Relaxed structures from a DFT study of the reaction Ga(C2H5)2* → GaH(C2H5)* + C2H4(g) (β-hydride elimination; the group's β H atom goes to the Ga atom that bore the alkyl) at the two atoms of one dimer (Ge-Ga(C2H5)2 and Ge-H) on otherwise H-covered Si(001)-2×1, with its top layer of Ge

They can include metastable forms, forms that only their symmetry keeps from distorting, and reference structures, such as a clean host or a free molecule. Many lattices were held, and may come from another functional. Learned potentials proposed many of the starting structures, and made any amorphous part.

A slab (4 C, 1 Ga, 16 Ge, 57 H and 96 Si atoms), relaxed in r2SCAN+rVV10 with the first 64 atoms held:
174
Lattice="15.3748 0 0 0 15.3748 0 0 0 27.5" pbc="T T F"
H 1.922 0.789 6
H 5.766 0.789 6
H 9.609 0.789 6
H 13.453 0.789 6
H 1.922 3.055 6
H 5.766 3.055 6
H 9.609 3.055 6
H 13.453 3.055 6
H 1.922 4.633 6
H 5.766 4.633 6
H 9.609 4.633 6
H 13.453 4.633 6
H 1.922 6.899 6
H 5.766 6.899 6
H 9.609 6.899 6
H 13.453 6.899 6
H 1.922 8.476 6
H 5.766 8.476 6
H 9.609 8.476 6
H 13.453 8.476 6
H 1.922 10.742 6
H 5.766 10.742 6
H 9.609 10.742 6
H 13.453 10.742 6
H 1.922 12.32 6
H 5.766 12.32 6
H 9.609 12.32 6
H 13.453 12.32 6
H 1.922 14.586 6
H 5.766 14.586 6
H 9.609 14.586 6
H 13.453 14.586 6
Si 1.922 1.922 6.968
Si 5.766 1.922 6.968
Si 9.609 1.922 6.968
Si 13.453 1.922 6.968
Si 1.922 5.766 6.968
Si 5.766 5.766 6.968
Si 9.609 5.766 6.968
Si 13.453 5.766 6.968
Si 1.922 9.609 6.968
Si 5.766 9.609 6.968
Si 9.609 9.609 6.968
Si 13.453 9.609 6.968
Si 1.922 13.453 6.968
Si 5.766 13.453 6.968
Si 9.609 13.453 6.968
Si 13.453 13.453 6.968
Si 0 1.922 8.327
Si 3.844 1.922 8.327
Si 7.687 1.922 8.327
Si 11.531 1.922 8.327
Si 0 5.766 8.327
Si 3.844 5.766 8.327
Si 7.687 5.766 8.327
Si 11.531 5.766 8.327
Si 0 9.609 8.327
Si 3.844 9.609 8.327
Si 7.687 9.609 8.327
Si 11.531 9.609 8.327
Si 0 13.453 8.327
Si 3.844 13.453 8.327
Si 7.687 13.453 8.327
Si 11.531 13.453 8.327
Si 3.872 0 9.682
Si 7.656 0 9.681
Si 11.558 0 9.681
Si 15.345 -0.001 9.68
Si 3.875 3.845 9.685
Si 7.657 3.844 9.684
Si 11.555 3.844 9.683
Si 15.347 3.843 9.681
Si 3.876 7.687 9.685
Si 7.659 7.688 9.686
Si 11.558 7.687 9.683
Si 15.347 7.687 9.683
Si 3.876 11.53 9.685
Si 7.658 11.53 9.684
Si 11.557 11.531 9.682
Si 15.346 11.532 9.68
Si 9.606 0.003 10.96
Si 1.923 3.843 10.963
Si 9.605 3.847 10.968
Si 1.924 7.685 10.964
Si 9.61 7.688 10.969
Si 1.922 11.531 10.96
Si 9.607 11.527 10.967
Si 1.92 15.37 10.961
Si 5.764 -0.001 11.114
Si 13.452 0 11.109
Si 5.768 3.849 11.123
Si 13.452 3.84 11.107
Si 5.767 7.686 11.122
Si 13.452 7.688 11.111
Si 5.769 11.526 11.122
Si 13.452 11.533 11.108
Si 1.917 1.918 12.274
Si 9.606 1.923 12.281
Si 1.925 5.763 12.285
Si 9.601 5.769 12.288
Si 1.921 9.61 12.276
Si 9.611 9.606 12.292
Si 1.92 13.45 12.282
Si 9.604 13.455 12.273
Si 5.764 1.921 12.512
Si 13.449 1.92 12.507
Si 5.772 5.77 12.531
Si 13.45 5.761 12.5
Si 5.777 9.603 12.528
Si 13.45 9.613 12.505
Si 5.763 13.451 12.514
Si 13.453 13.453 12.506
Si 0.092 1.916 13.747
Si 3.74 1.914 13.745
Si 0.09 5.759 13.745
Si 11.436 5.763 13.741
Si 0.092 9.611 13.744
Si 11.431 13.458 13.739
Si 7.783 1.924 13.757
Si 11.432 1.921 13.752
Si 3.745 5.761 13.77
Si 7.792 5.799 13.784
Si 3.744 9.607 13.751
Si 7.8 9.579 13.781
Si 11.44 9.611 13.759
Si 0.094 13.449 13.754
Si 3.743 13.447 13.758
Si 7.785 13.452 13.753
Ge 8.363 -0.001 15.028
Ge 0.664 3.838 15.022
Ge 3.154 3.827 15.025
Ge 10.859 3.845 15.025
Ge 8.366 3.851 15.026
Ge 0.655 7.685 15.015
Ge 3.139 7.691 15.023
Ge 10.86 7.679 15.016
Ge 0.668 11.525 15.031
Ge 3.162 11.524 15.033
Ge 8.368 11.528 15.024
Ge 10.864 11.544 15.023
Ge 0.669 15.372 15.028
Ge 3.162 15.372 15.029
Ge 10.855 15.373 15.025
Ge 8.353 7.687 15.149
H 0.093 7.688 16.446
H 11.484 7.654 16.424
H 11.453 11.585 16.442
H 0.102 0 16.457
H 3.729 0.005 16.458
H 0.098 3.837 16.452
H 3.704 3.786 16.458
H 7.824 3.836 16.467
H 11.428 3.848 16.454
H 5.527 5.864 16.48
H 3.661 7.729 16.465
H 0.099 11.523 16.459
H 3.73 11.521 16.463
H 7.798 11.536 16.456
H 7.799 15.372 16.459
H 11.425 15.367 16.453
H 10.258 9.656 17.355
Ga 7.776 7.754 17.533
C 5.508 5.85 17.576
H 6.122 5.001 17.893
H 4.477 5.636 17.875
H 5.318 7.981 17.918
C 6.01 7.164 18.167
C 9.859 9.693 18.372
H 9.157 10.531 18.409
H 9.941 7.568 18.771
C 9.195 8.374 18.756
H 10.696 9.938 19.034
H 6.044 7.115 19.262
H 8.773 8.422 19.766

A slab (4 C, 1 Ga, 16 Ge, 57 H and 96 Si atoms), relaxed in r2SCAN+rVV10 with the first 64 atoms held:
174
Lattice="15.3748 0 0 0 15.3748 0 0 0 27.5" pbc="T T F"
H 1.922 0.789 6
H 5.766 0.789 6
H 9.609 0.789 6
H 13.453 0.789 6
H 1.922 3.055 6
H 5.766 3.055 6
H 9.609 3.055 6
H 13.453 3.055 6
H 1.922 4.633 6
H 5.766 4.633 6
H 9.609 4.633 6
H 13.453 4.633 6
H 1.922 6.899 6
H 5.766 6.899 6
H 9.609 6.899 6
H 13.453 6.899 6
H 1.922 8.476 6
H 5.766 8.476 6
H 9.609 8.476 6
H 13.453 8.476 6
H 1.922 10.742 6
H 5.766 10.742 6
H 9.609 10.742 6
H 13.453 10.742 6
H 1.922 12.32 6
H 5.766 12.32 6
H 9.609 12.32 6
H 13.453 12.32 6
H 1.922 14.586 6
H 5.766 14.586 6
H 9.609 14.586 6
H 13.453 14.586 6
Si 1.922 1.922 6.968
Si 5.766 1.922 6.968
Si 9.609 1.922 6.968
Si 13.453 1.922 6.968
Si 1.922 5.766 6.968
Si 5.766 5.766 6.968
Si 9.609 5.766 6.968
Si 13.453 5.766 6.968
Si 1.922 9.609 6.968
Si 5.766 9.609 6.968
Si 9.609 9.609 6.968
Si 13.453 9.609 6.968
Si 1.922 13.453 6.968
Si 5.766 13.453 6.968
Si 9.609 13.453 6.968
Si 13.453 13.453 6.968
Si 0 1.922 8.327
Si 3.844 1.922 8.327
Si 7.687 1.922 8.327
Si 11.531 1.922 8.327
Si 0 5.766 8.327
Si 3.844 5.766 8.327
Si 7.687 5.766 8.327
Si 11.531 5.766 8.327
Si 0 9.609 8.327
Si 3.844 9.609 8.327
Si 7.687 9.609 8.327
Si 11.531 9.609 8.327
Si 0 13.453 8.327
Si 3.844 13.453 8.327
Si 7.687 13.453 8.327
Si 11.531 13.453 8.327
Si 3.873 0 9.682
Si 7.658 0 9.681
Si 11.558 0 9.682
Si 15.345 0 9.68
Si 3.876 3.845 9.684
Si 7.659 3.844 9.684
Si 11.557 3.844 9.682
Si 15.346 3.843 9.68
Si 3.875 7.688 9.685
Si 7.658 7.687 9.685
Si 11.558 7.687 9.682
Si 15.347 7.688 9.683
Si 3.876 11.53 9.685
Si 7.657 11.531 9.683
Si 11.557 11.531 9.682
Si 15.348 11.531 9.681
Si 1.921 0.002 10.96
Si 1.922 3.843 10.959
Si 9.607 3.847 10.967
Si 1.923 7.689 10.965
Si 9.609 7.686 10.966
Si 1.923 11.53 10.963
Si 9.605 11.528 10.966
Si 9.607 15.373 10.963
Si 5.766 0.001 11.114
Si 13.453 0 11.11
Si 5.769 3.849 11.121
Si 13.452 3.841 11.108
Si 5.766 7.688 11.12
Si 13.453 7.686 11.11
Si 5.768 11.526 11.122
Si 13.453 11.534 11.106
Si 1.922 1.922 12.278
Si 9.606 1.921 12.277
Si 1.921 5.763 12.275
Si 9.61 5.769 12.289
Si 1.925 9.611 12.286
Si 9.601 9.606 12.285
Si 1.919 13.455 12.274
Si 9.608 13.452 12.28
Si 5.767 1.923 12.513
Si 13.453 1.921 12.507
Si 5.777 5.771 12.526
Si 13.45 5.76 12.504
Si 5.773 9.603 12.529
Si 13.452 9.613 12.499
Si 5.767 13.453 12.512
Si 13.451 13.454 12.506
Si 11.433 1.919 13.744
Si 0.092 5.761 13.743
Si 3.744 5.765 13.749
Si 0.09 9.613 13.746
Si 11.436 9.611 13.738
Si 0.095 13.455 13.747
Si 3.743 13.457 13.745
Si 0.097 1.922 13.751
Si 3.746 1.922 13.753
Si 7.786 1.924 13.757
Si 7.799 5.797 13.779
Si 11.439 5.766 13.754
Si 3.746 9.609 13.769
Si 7.793 9.576 13.781
Si 7.786 13.451 13.756
Si 11.434 13.452 13.751
Ge 0.674 0 15.025
Ge 3.166 0 15.025
Ge 8.366 -0.001 15.029
Ge 10.858 0 15.024
Ge 0.673 3.844 15.025
Ge 3.165 3.845 15.026
Ge 10.863 3.837 15.023
Ge 8.367 3.851 15.026
Ge 0.652 7.685 15.015
Ge 3.137 7.679 15.021
Ge 10.858 7.696 15.011
Ge 0.667 11.534 15.023
Ge 3.158 11.543 15.025
Ge 8.368 11.523 15.023
Ge 10.86 11.527 15.022
Ge 8.351 7.689 15.149
H 11.448 3.808 16.444
H 0.091 7.682 16.447
H 11.492 7.717 16.415
H 11.428 0.002 16.452
H 0.104 3.845 16.454
H 3.732 3.847 16.456
H 7.803 3.845 16.461
H 3.655 7.645 16.464
H 5.528 9.522 16.506
H 0.101 11.535 16.452
H 7.822 11.536 16.463
H 11.429 11.528 16.451
H 3.709 11.585 16.458
H 0.106 15.373 16.454
H 3.733 15.371 16.455
H 7.802 15.372 16.46
H 10.241 5.753 17.377
Ga 7.775 7.645 17.535
C 5.501 9.51 17.602
H 5.299 7.37 17.877
H 4.47 9.725 17.899
H 6.118 10.346 17.944
C 5.987 8.176 18.164
C 9.897 5.792 18.414
H 9.198 4.961 18.55
C 9.252 7.137 18.739
H 9.996 7.941 18.655
H 10.768 5.592 19.047
H 6.006 8.193 19.259
H 8.88 7.161 19.769

A slab (4 C, 1 Ga, 16 Ge, 57 H and 96 Si atoms), relaxed in r2SCAN+rVV10 with the first 64 atoms held:
174
Lattice="15.3748 0 0 0 15.3748 0 0 0 27.5" pbc="T T F"
H 1.922 0.789 6
H 5.766 0.789 6
H 9.609 0.789 6
H 13.453 0.789 6
H 1.922 3.055 6
H 5.766 3.055 6
H 9.609 3.055 6
H 13.453 3.055 6
H 1.922 4.633 6
H 5.766 4.633 6
H 9.609 4.633 6
H 13.453 4.633 6
H 1.922 6.899 6
H 5.766 6.899 6
H 9.609 6.899 6
H 13.453 6.899 6
H 1.922 8.476 6
H 5.766 8.476 6
H 9.609 8.476 6
H 13.453 8.476 6
H 1.922 10.742 6
H 5.766 10.742 6
H 9.609 10.742 6
H 13.453 10.742 6
H 1.922 12.32 6
H 5.766 12.32 6
H 9.609 12.32 6
H 13.453 12.32 6
H 1.922 14.586 6
H 5.766 14.586 6
H 9.609 14.586 6
H 13.453 14.586 6
Si 1.922 1.922 6.968
Si 5.766 1.922 6.968
Si 9.609 1.922 6.968
Si 13.453 1.922 6.968
Si 1.922 5.766 6.968
Si 5.766 5.766 6.968
Si 9.609 5.766 6.968
Si 13.453 5.766 6.968
Si 1.922 9.609 6.968
Si 5.766 9.609 6.968
Si 9.609 9.609 6.968
Si 13.453 9.609 6.968
Si 1.922 13.453 6.968
Si 5.766 13.453 6.968
Si 9.609 13.453 6.968
Si 13.453 13.453 6.968
Si 0 1.922 8.327
Si 3.844 1.922 8.327
Si 7.687 1.922 8.327
Si 11.531 1.922 8.327
Si 0 5.766 8.327
Si 3.844 5.766 8.327
Si 7.687 5.766 8.327
Si 11.531 5.766 8.327
Si 0 9.609 8.327
Si 3.844 9.609 8.327
Si 7.687 9.609 8.327
Si 11.531 9.609 8.327
Si 0 13.453 8.327
Si 3.844 13.453 8.327
Si 7.687 13.453 8.327
Si 11.531 13.453 8.327
Si 3.873 0 9.681
Si 7.659 0 9.682
Si 11.56 0 9.681
Si 15.345 0.001 9.681
Si 3.875 3.844 9.683
Si 7.658 3.844 9.682
Si 11.558 3.843 9.681
Si 15.346 3.843 9.68
Si 3.874 7.688 9.684
Si 7.658 7.688 9.685
Si 11.557 7.688 9.683
Si 15.346 7.688 9.683
Si 3.876 11.53 9.685
Si 7.658 11.53 9.684
Si 11.557 11.531 9.683
Si 15.348 11.531 9.682
Si 1.921 0.001 10.96
Si 9.61 0.002 10.962
Si 1.922 3.843 10.959
Si 9.608 3.846 10.963
Si 1.923 7.689 10.964
Si 9.608 7.688 10.968
Si 1.923 11.529 10.964
Si 9.606 11.527 10.967
Si 5.765 0 11.112
Si 13.453 0.002 11.112
Si 5.768 3.849 11.118
Si 13.453 3.841 11.109
Si 5.766 7.689 11.119
Si 13.452 7.687 11.112
Si 5.768 11.526 11.122
Si 13.453 11.533 11.109
Si 1.922 1.922 12.279
Si 9.611 1.924 12.278
Si 1.921 5.763 12.276
Si 9.604 5.766 12.284
Si 1.925 9.609 12.287
Si 9.6 9.607 12.29
Si 1.921 13.454 12.276
Si 9.61 13.454 12.276
Si 5.767 1.922 12.509
Si 13.451 1.923 12.511
Si 5.777 5.77 12.521
Si 13.45 5.76 12.505
Si 5.773 9.605 12.529
Si 13.451 9.612 12.505
Si 5.766 13.454 12.51
Si 13.453 13.454 12.507
Si 7.787 1.928 13.749
Si 0.093 5.761 13.745
Si 3.746 5.764 13.747
Si 11.433 5.76 13.746
Si 0.092 9.611 13.75
Si 11.434 9.608 13.747
Si 0.096 13.454 13.749
Si 3.745 13.455 13.747
Si 7.787 13.457 13.749
Si 11.434 13.456 13.749
Si 0.097 1.922 13.751
Si 3.747 1.922 13.752
Si 11.432 1.927 13.755
Si 7.795 5.796 13.773
Si 3.748 9.607 13.768
Si 7.79 9.58 13.787
Ge 0.676 0 15.026
Ge 3.168 0 15.025
Ge 8.363 0.005 15.024
Ge 10.855 0.002 15.025
Ge 0.676 3.844 15.026
Ge 3.168 3.845 15.026
Ge 10.846 3.847 15.032
Ge 8.353 3.85 15.026
Ge 0.66 7.684 15.019
Ge 3.147 7.678 15.024
Ge 10.845 7.682 15.007
Ge 0.671 11.532 15.025
Ge 3.162 11.539 15.027
Ge 8.364 11.534 15.019
Ge 10.859 11.532 15.019
Ge 8.343 7.688 15.14
H 0.097 7.681 16.45
H 11.47 7.688 16.419
H 0.109 -0.001 16.455
H 7.797 0.003 16.454
H 11.421 -0.001 16.455
H 0.108 3.845 16.455
H 3.734 3.847 16.456
H 7.787 3.822 16.453
H 11.416 3.852 16.46
H 3.677 7.647 16.465
H 0.104 11.535 16.454
H 11.427 11.534 16.452
H 3.715 11.571 16.46
H 7.819 11.566 16.459
H 3.734 15.372 16.455
H 5.54 9.439 16.566
H 9.758 9.573 17.363
Ga 7.71 7.384 17.481
C 5.605 9.48 17.659
H 6.294 10.296 17.899
H 8.311 6.053 18.042
H 4.616 9.775 18.028
H 5.3 7.38 18.088
C 6.064 8.152 18.249
C 9.241 9.276 18.27
H 10.465 7.588 18.647
H 8.452 9.933 18.622
C 9.636 8.206 18.976
H 6.192 8.226 19.336
H 9.17 7.941 19.92

A slab (2 C, 1 Ga, 16 Ge, 53 H and 96 Si atoms), relaxed in r2SCAN+rVV10 with the first 64 atoms held:
168
Lattice="15.3748 0 0 0 15.3748 0 0 0 27.5" pbc="T T F"
H 1.922 0.789 6
H 5.766 0.789 6
H 9.609 0.789 6
H 13.453 0.789 6
H 1.922 3.055 6
H 5.766 3.055 6
H 9.609 3.055 6
H 13.453 3.055 6
H 1.922 4.633 6
H 5.766 4.633 6
H 9.609 4.633 6
H 13.453 4.633 6
H 1.922 6.899 6
H 5.766 6.899 6
H 9.609 6.899 6
H 13.453 6.899 6
H 1.922 8.476 6
H 5.766 8.476 6
H 9.609 8.476 6
H 13.453 8.476 6
H 1.922 10.742 6
H 5.766 10.742 6
H 9.609 10.742 6
H 13.453 10.742 6
H 1.922 12.32 6
H 5.766 12.32 6
H 9.609 12.32 6
H 13.453 12.32 6
H 1.922 14.586 6
H 5.766 14.586 6
H 9.609 14.586 6
H 13.453 14.586 6
Si 1.922 1.922 6.968
Si 5.766 1.922 6.968
Si 9.609 1.922 6.968
Si 13.453 1.922 6.968
Si 1.922 5.766 6.968
Si 5.766 5.766 6.968
Si 9.609 5.766 6.968
Si 13.453 5.766 6.968
Si 1.922 9.609 6.968
Si 5.766 9.609 6.968
Si 9.609 9.609 6.968
Si 13.453 9.609 6.968
Si 1.922 13.453 6.968
Si 5.766 13.453 6.968
Si 9.609 13.453 6.968
Si 13.453 13.453 6.968
Si 0 1.922 8.327
Si 3.844 1.922 8.327
Si 7.687 1.922 8.327
Si 11.531 1.922 8.327
Si 0 5.766 8.327
Si 3.844 5.766 8.327
Si 7.687 5.766 8.327
Si 11.531 5.766 8.327
Si 0 9.609 8.327
Si 3.844 9.609 8.327
Si 7.687 9.609 8.327
Si 11.531 9.609 8.327
Si 0 13.453 8.327
Si 3.844 13.453 8.327
Si 7.687 13.453 8.327
Si 11.531 13.453 8.327
Si 3.873 0 9.682
Si 7.658 0 9.682
Si 11.56 0 9.681
Si 15.345 0 9.682
Si 3.875 3.844 9.683
Si 7.659 3.844 9.682
Si 11.56 3.843 9.681
Si 15.346 3.843 9.681
Si 3.873 7.688 9.684
Si 7.658 7.688 9.684
Si 11.558 7.688 9.682
Si 15.346 7.688 9.683
Si 3.874 11.53 9.684
Si 7.658 11.53 9.684
Si 11.557 11.531 9.683
Si 15.347 11.531 9.682
Si 1.921 0.001 10.961
Si 9.61 0 10.962
Si 1.922 3.843 10.96
Si 9.61 3.842 10.961
Si 1.922 7.689 10.964
Si 9.608 7.689 10.965
Si 1.922 11.529 10.964
Si 9.607 11.528 10.967
Si 5.765 0 11.113
Si 13.452 0 11.113
Si 5.768 3.847 11.117
Si 13.453 3.841 11.11
Si 5.765 7.689 11.118
Si 13.452 7.687 11.112
Si 5.767 11.528 11.119
Si 13.452 11.531 11.111
Si 1.922 1.922 12.279
Si 9.61 1.921 12.279
Si 1.92 5.764 12.277
Si 9.612 5.765 12.276
Si 1.923 9.609 12.286
Si 9.601 9.607 12.289
Si 1.92 13.454 12.277
Si 9.609 13.453 12.278
Si 5.765 1.922 12.511
Si 13.451 1.922 12.511
Si 5.773 5.77 12.518
Si 13.45 5.761 12.506
Si 5.768 9.607 12.525
Si 13.449 9.61 12.507
Si 5.766 13.453 12.511
Si 13.452 13.453 12.509
Si 0.093 5.761 13.747
Si 3.745 5.764 13.749
Si 11.433 5.76 13.749
Si 3.744 13.453 13.749
Si 0.097 1.921 13.752
Si 3.746 1.921 13.753
Si 7.785 1.924 13.751
Si 11.432 1.922 13.755
Si 7.799 5.788 13.756
Si 0.091 9.611 13.751
Si 3.745 9.608 13.766
Si 7.785 9.592 13.776
Si 11.432 9.606 13.751
Si 0.096 13.454 13.75
Si 7.786 13.456 13.752
Si 11.433 13.453 13.751
Ge 0.674 -0.001 15.027
Ge 8.363 0.003 15.028
Ge 10.855 -0.001 15.028
Ge 0.673 3.843 15.027
Ge 3.166 3.843 15.026
Ge 8.359 3.85 15.021
Ge 10.852 3.844 15.031
Ge 0.657 7.684 15.022
Ge 3.145 7.678 15.024
Ge 10.851 7.682 15.019
Ge 0.67 11.532 15.026
Ge 3.161 11.537 15.029
Ge 8.367 11.533 15.023
Ge 10.858 11.53 15.023
Ge 3.166 15.373 15.027
Ge 8.346 7.693 15.105
H 7.785 3.838 16.449
H 11.443 7.681 16.441
H 0.107 -0.001 16.457
H 7.796 0 16.457
H 0.108 3.845 16.457
H 3.734 3.848 16.456
H 11.417 3.848 16.46
H 0.096 7.681 16.454
H 3.683 7.651 16.464
H 0.104 11.534 16.456
H 11.424 11.532 16.454
H 3.72 11.561 16.461
H 7.82 11.555 16.461
H 3.733 15.372 16.457
H 11.422 15.373 16.457
H 5.573 9.421 16.574
Ga 7.681 7.294 17.401
C 5.66 9.456 17.666
H 6.365 10.257 17.903
H 8.573 6.245 18.134
H 5.328 7.361 18.128
H 4.682 9.755 18.057
C 6.115 8.121 18.244
H 6.3 8.191 19.322
